r2SCAN gives SrZnSn3 (space group I4mm) a permittivity at 633 nm (ε1) of 3.9 and a permittivity at 633 nm (ε2) of 25.

r2SCAN gives CaMg$_{2}$Pt$_{2}$ (space group I4/mmm) a permittivity at 633 nm (ε1) of 3.4 and a permittivity at 633 nm (ε2) of 14.

r2SCAN gives SrPd$_{2}$Au (space group R$\bar{3}$m) a permittivity at 633 nm (ε1) of -3.2 and a permittivity at 633 nm (ε2) of 21.

r2SCAN predicts that Ca5AgZn4 (space group P4/mmm) has a permittivity at 633 nm (ε1) of -3.9 and a permittivity at 633 nm (ε2) of 5.7.

r2SCAN gives ScRuIrIn (space group Pmmm) a permittivity at 633 nm (ε1) of 7.1 and a permittivity at 633 nm (ε2) of 18.

r2SCAN predicts that Ti2Ir (space group I4/mmm) has a permittivity at 633 nm (ε1) of 10 and a permittivity at 633 nm (ε2) of 32.

r2SCAN+rVV10 predicts that BaCaN (space group P3m1) has a permittivity at 633 nm (ε1) of 6.8 and a permittivity at 633 nm (ε2) of 2.1.

r2SCAN predicts that IrPdZn$_{4}$ (space group C2/m) has a permittivity at 633 nm (ε1) of -7.4 and a permittivity at 633 nm (ε2) of 13.